Calculated properties

Compound & Symmetry & Case & Theory & Remark & Substitution energy [eV] \\
\hline
CuHg$_2$InS$_4$ & #31 & $\mathrm{Zn_{Cu}}$ defect, substituted fraction x = 1/4 & r2SCAN+rVV10 & - & -0.23 \\
GaAlPAs & #156 & $\mathrm{Ge_{P}}$ defect, substituted fraction x = 1/9 & HSE06 & doubtful: it includes the strain energy of another functional's geometry & 2.47 \\